According to DFT (PBE), SiO2(010) (Pna2_1, No. 33) (7.1 Å slab) (remark: doubtful: it includes the strain energy of another functional's geometry) has a surface formation energy of 1.92 J m-2. Experiment gives SiO2 (amorphous) a mean surface energy of 0.27 J/m² (surface enthalpy).

According to DFT (PBEsol), Sn substituting for Sb in a sheet of BiSbSeTe2 (1 in 4) (remark: doubtful) has a net μ_spin per cell of 0.332 μB and a largest local magnetic moment (spin contribution) of 0.042 μB.